DFT results

C18H12N4 (P-1, No. 2), at 1.5 gigapascals
functional: HSE06+D3
longest H bond length in the first coordination shell: 1.091 Å
ΔV/V_0: -10.11 %

Mg3Zn3SeTe5 (P3m1, No. 156)
functional: DFT (LDA)
m_h* (harmonic average over directions): 0.337 m_0